Computed values

[RPBE on r2SCAN+rVV10 geometries] one titanium atom on free-standing graphene with a double vacancy whose 4 edge atoms are replaced by oxygen (remark: the same calculation in r2SCAN+rVV10 missed its lab check): energy at the penetration transition state, referenced to the free atom = -0.81 eV, saddle-point energy for permeation through the sheet, relative to an adatom on the pristine sheet = 0.32 eV
[optB88-vdW on rev-vdW-DF2 geometries] bare Cu(111), ordered monolayer of the phosphonic acid C8H19O3P (R-PO(OH)2 → RPO3* + H2, R = octyl), 3.64 molecules per nm², 1 per cell (remark: not checked against measurements): reaction energy per molecule relative to the uncoated surface and gas-phase molecules (negative = favorable) = -1.24 eV